DFT results

r²SCAN-L run on ordered Al0.75Ga0.25P0.5As0.5 in #38, uniaxial [100] strain of -0.8% finished: energy relative to the unstrained cell = 0.705 meV/atom, uniaxial stress, positive in tension = -1.067 GPa
LAK run on ordered Zr0.5Ti0.5PtSi in #115, -4.5% biaxial strain parallel to (001), zero out-of-plane strain finished: energy relative to the unstrained cell = 94.42 meV/atom, mean in-plane stress, positive in tension = -20.30 GPa
optPBE-vdW run on orthorhombic black phosphorus, applied [100]–[001] shear of +3% finished: energy relative to the unstrained cell = 3.012 meV/atom, shear stress = 1.551 GPa
PBEsol run on SnIr3Ti3Li3Si2 in #44, biaxially strained by +0.75% in the (100) plane finished: energy relative to the unstrained cell = 1.666 meV/atom, mean in-plane stress, positive in tension = 2.550 GPa
MACE-MPA-0+D3(BJ) (machine-learned potential) run on orthorhombic copper germanate, biaxially strained by -1% in the (001) plane (remark: not the ground state) finished: energy relative to the unstrained cell = 1.092 meV/atom, mean in-plane stress, positive in tension = -1.465 GPa
PBEsol run on stannite SnCdAg2Se4, biaxially strained by +4.5% in the (110) plane finished: energy relative to the unstrained cell = 25.18 meV/atom, mean in-plane stress, positive in tension = 3.316 GPa
r²SCAN run on ordered Mg0.5Zn0.5S0.75Te0.25 in #160, +1.5% biaxial strain parallel to (0001), zero out-of-plane strain finished: energy relative to the unstrained cell = 4.266 meV/atom, mean in-plane stress, positive in tension = 1.878 GPa
rVV10 run on GeSc2Te4 in #166, +1.5% biaxial strain parallel to (0001), zero out-of-plane strain finished: energy relative to the unstrained cell = 3.765 meV/atom, mean in-plane stress, positive in tension = 1.290 GPa
r²SCAN run on Pb4SnTe5 (lead tin telluride) in #166, biaxially strained by -3% in the (0001) plane finished: energy relative to the unstrained cell = 12.97 meV/atom, mean in-plane stress, positive in tension = -2.070 GPa
PET-OMat-S (machine-learned potential) run on Ga2NAs in #115, applied [110]–[001] shear of +1.5% finished: energy relative to the unstrained cell = 0.778 meV/atom, shear stress = 0.958 GPa
PET-OMAD-S (machine-learned potential) run on intermetallic TaW3 in #71, biaxially strained by +1% in the (001) plane finished: energy relative to the unstrained cell = 3.864 meV/atom, mean in-plane stress, positive in tension = 3.807 GPa
PBEsol run on SrAg6F8 (strontium silver fluoride) in #148, uniaxial [1-100] strain of -3% finished: energy relative to the unstrained cell = 0.611 meV/atom, uniaxial stress, positive in tension = -0.416 GPa
LDA run on lithium peroxide (LiO) in #189, uniaxially strained by +3% along [1-100], zero transverse strain finished: energy relative to the unstrained cell = 3.639 meV/atom, uniaxial stress, positive in tension = 5.194 GPa
SevenNet-l3i5 (machine-learned potential) run on CaMn2As2 in P-3m1, +3% biaxial strain in the (0001) plane, other dimensions held (remark: not the ground state) finished: energy relative to the unstrained cell = 12.84 meV/atom, mean in-plane stress, positive in tension = 3.113 GPa
LDA run on GaAl2As2Sb in Imm2, +2.4% biaxial strain in the (010) plane finished: energy relative to the unstrained cell = 11.54 meV/atom, mean in-plane stress, positive in tension = 3.242 GPa
PBEsol run on ordered Cs0.25K0.75Cl in #65, biaxially strained by +4.5% in the (010) plane finished: energy relative to the unstrained cell = 14.79 meV/atom, mean in-plane stress, positive in tension = 1.379 GPa